According to r2SCAN+rVV10 with HSE06 band edges, the PbF2(111) [Fm-3m]/InP(111)B [F-43m] heterojunction, lattice match 2 has a valence-band offset (PbF2 minus InP) of -2.93 eV and a conduction-band offset (PbF2 minus InP) of 1.12 eV.